DFT-PBEsol run on Rh2Cu3Ni3 (space group Pmmn, no. 59), superlattice with 2/2 periodicity finished: mean density of states in a window of roughly ±0.4 eV centred on EF = 1.347 states/eV per atom, degree of spin polarisation around EF = -21.62 %, max. atomic spin moment ms = 0.524 μB
AM05 run on VRu3 (space group Pm-3m, no. 221) finished: mean density of states in a window of roughly ±0.4 eV centred on EF = 1.155 states/eV per atom
DFT-r2SCAN run on Mo2Fe3Co2Ni3 (space group Pm, no. 6), superlattice with 1/1 periodicity (remark: doubtful) finished: mean density of states in a window of roughly ±0.4 eV centred on EF = 0.695 states/eV per atom, degree of spin polarisation around EF = -50.83 %, max. atomic spin moment ms = 2.872 μB
DFT-r2SCAN run on Cu3In (space group I4/mmm) finished: mean density of states in a window of roughly ±0.4 eV centred on EF = 0.271 states/eV per atom